Calculated properties

## K4NiPdAs4 in C2/m
DFT-PBE results
remark: doubtful: it includes the strain energy of another functional's geometry
K2NiAs2–K2PdAs2 mixing energy (Cmcm endmembers as reference): -1.495 meV per atom